Computed values

compound  case  theory  remark  isotropic ⁵⁵Mn hyperfine coupling a [MHz]  axial ⁵⁵Mn hyperfine coupling b (A∥ = a + 2b) [MHz]
GaN  substitutional manganese impurity at the gallium site neighboring a nitrogen-site vacancy, charge +3, spin 2, about Cs symmetry, nucleus: Mn with 3 N at 1.88 to 1.91 Å, part of the defect and with the most spin  DD-PBE0 on HSE06 geometries  transition-metal guests' couplings missed their lab check; the orbital term is left out, and may be large  69.0  18.7